| Crystal | Space group | Case | Method | Remark | Computed energy band gap [eV] | measured |
|---|---|---|---|---|---|---|
| As2S3 | Pnma | - | r2SCAN+D3(BJ) | - | 1.33 | As2S3 (amorphous): optical gap = 2.3 eV (approximate one-photon absorption edge) |
| C30H18 | P2_1/c | at p = 4 GPa | HSE06+D3 | - | 2.91 | - |
| NbSn4S6Se4 | P3m1 | - | HSE06+D3(BJ) | - | 0.00 | - |
| BeZn2Te3 | Cmc21 | - | DFT (LDA) | - | 1.80 | - |
| CaSbO3 | R-3 | [11-20]–[0001] shear strain: +4.5% | mBEEF | - | 1.70 | - |
| MnIn12 | Im-3 | at p = 1 GPa | DFT-PBEsol | - | 0.00 | - |
| ReMoVSe5Te | Cm | [010]–[100] shear strain: +3.6% | HSE06+D3 | doubtful: the k-points may have missed a band edge, or a crossing of bands | 1.22 | - |
| PtFe15 | Pm-3m | +1% uniaxial strain along [001] | DFT-PBEsol | - | 0.00 | - |